First-principles data

1. defect complex of an oxygen vacancy and an added fluorine atom near the a-SiO2/a-InGaZnO4 heterointerface, d_int = 3.1 Å (in a-InGaZnO4, from interface #2): HSE (remark: one site in one model; not checked against measurements) binding energy (positive if bound) relative to interstitial F 5.1 Å into the amorphous InGaZnO4 (Fermi level at the CBM of amorphous InGaZnO4) 1.86 eV